Calculated properties

ZrO2 in the polar orthorhombic Pca2_1 structure with La replacing 12.5% and Ge replacing 6.25% of the cations, charge-balanced by vacancies on 3.12% of the O sites, unstressed, disorder represented by a single Zr26La4Ge2O62 quasirandom cell by r2SCAN+rVV10 (remark: not checked against measurements; the polar phase is strongly distorted; a more distorted form of the stress-free polar phase is lower) → Hill bulk modulus 166 GPa, Hill shear modulus 71 GPa